DFT results

GGA-PBEsol gives α-B (R-3m, rhombohedral) (P = 7.5 GPa) a Voigt–Reuss–Hill shear modulus of 216.9 GPa, a VRH Young's modulus of 503.1 GPa, an elastic stiffness constant C11 of 526.3 GPa, an elastic stiffness constant C12 of 131.1 GPa and an elastic stiffness constant C13 of 62.27 GPa. When B (phase not stated) at ambient pressure is measured, the shear modulus is 203 GPa and the Young's modulus is 400 GPa.
PET-OMat-S+D3(BJ) (machine-learned potential) predicts that MgCd2SeSTe (Cm) has a formation energy per atom of -0.72 eV per atom.
HISS gives Ca4MgTe5 (Immm, orthorhombic) ((001) in-plane biaxial strain of +2%) a theoretical min. direct gap of 2.837 eV.
GGA-PBEsol gives Cu3AsSe4 (I-42m, tetragonal) ([110]–[001] shear strain: +4.5%) a wavenumber of the lowest-lying optical phonon at the Brillouin zone centre (negative if imaginary) of 61.26 1/cm.
MACE-MPA-0 (machine-learned potential) predicts that TiCr3N4 (Pm-3m, cubic) (remark: not the ground state) has a Debye temperature derived from elastic moduli of 572.5 K.
PET-MAD-S 1.6 (machine-learned potential) gives SrMg2As2 (I4/mmm, tetragonal) an elastic stiffness constant C11 of 109.3 GPa, an elastic stiffness constant C12 of 13.49 GPa, an elastic stiffness constant C13 of 17.77 GPa, an elastic stiffness constant C33 of 87.80 GPa and an elastic stiffness constant C44 of -1.47 GPa.
r²SCAN gives gamma-MoC (P-6m2, hexagonal) (ε_biax = +3% in the (10-10) plane, all other strains zero) a mean nearest-neighbour distance of 2.226 Å, a shortest Mo–X distance (X in the first shell) of 2.226 Å and a longest Mo–X distance (X = first-shell neighbor) of 2.247 Å.
MACE-MPA-0 (machine-learned potential) predicts that ScY2AlN4 (P2/m) has a Voigt–Reuss–Hill shear modulus of 106.6 GPa, a VRH Young's modulus of 266.7 GPa, a Hill-averaged Poisson ratio of 0.251, an isotropic aggregate VP of 7.907 km s⁻¹, a transverse sound velocity vt of the polycrystalline aggregate of 4.560 km s⁻¹ and a Debye temperature derived from elastic moduli of 651.6 K.
LAK predicts that CrCdInF6 (P312, trigonal) (using the MoCdInF6 cell parameters) has a highest spin magnetic moment among all atomic sites of 2.851 μ_B.
r²SCAN gives ordered Ba0.5Sr0.5CuCrAs2 (C222, orthorhombic) a formation energy per atom of -0.70 eV per atom.
MACE-MPA-0 (machine-learned potential) gives BeZnSnSiAs4 (I-4, tetragonal) (remark: without LO-TO splitting) a highest phonon wavenumber at q = 0 (without LO–TO splitting) of 460 1/cm.
LDA predicts that ordered Sn0.125Ge0.75Si0.125 (I-4, tetragonal) (remark: without LO-TO splitting) has a highest phonon wavenumber at q = 0 (without LO–TO splitting) of 376 1/cm.